formula, case, theory, remark, result
non-crystalline InGaZnO4 formed by cooling at 3 kelvin per picosecond, "O atom (neighbours Ga at 1.79 Å (which has 3 O), Ga at 1.88 Å (5 O), In at 2.26 Å (6 O); 3.21 Å from the defect) at an O vacancy (charge +1; the missing O was bonded to 2 Ga and 2 Zn; nearest metals Ga at 1.8 Å, Zn at 2.0 Å, Zn at 2.3 Å, Ga at 2.4 Å and Ga at 3.6 Å)", r²SCAN, not checked against measurements; a learned potential made the glass; this form is never the stable one in HSE06, isotropic hyperfine interaction constant of the ¹⁷O nucleus -49.8 MHz; smallest-magnitude ¹⁷O A-tensor principal component -39.6 MHz; principal ¹⁷O hyperfine coupling constant of intermediate magnitude -40.0 MHz; principal ¹⁷O HFCC (largest in magnitude) -69.7 MHz
α-cristobalite SiO2(101) with 4.9 single silanols per nm², "reaction O-GaMe2* + NH2 → O-GaMe(CH2)* + NH3 (hydrogen abstraction by a radical; following O-H* + GaMe3 → O-GaMe2* + CH4; the grafted Ga is bonded to one O and one OH of the surface), 1.63 nm² cell", r2SCAN+rVV10, charges from the smooth valence density, atoms-in-molecules (Bader) charge on the reacting carbon in the activated complex -0.48 e; atoms-in-molecules (Bader) charge on the reacting hydrogen in the activated complex 0.26 e; atoms-in-molecules (Bader) charge on the reacting nitrogen in the activated complex -0.99 e